Computed values

- Zr3Ti3GaBi2 [P-62m], biaxially strained by +0.8% in the (0001) plane: LAK calculated electronic band gap 0.00 eV
- TiV3In2Si2 [P3m1]: GGA-PBEsol net spin moment 0.02 Bohr magnetons per atom
- AlO (aluminum monoxide) [Imm2], biaxially strained by -2% in the (010) plane: HSE distance from Al to its farthest first-shell neighbor 1.795 Å, out-of-plane strain ε⊥ for the (010) orientation 1.617 %
- SrPb5Te6 [C2/m]: HSE E_f -0.71 eV atom⁻¹